BaMgLaRuO6 (I-4), Sr substituting for Ba, 1 in 4; DFT-PBEsol (remark: not the ground state); net spin moment of the cell 12 μB; largest spin moment on one atom 1.598 μB
ZnMoO4 (P2/c), Pd substituting for Zn, 1 in 4; BEEF-vdW; net spin moment of the cell 2 μB; largest spin moment on one atom 1.192 μB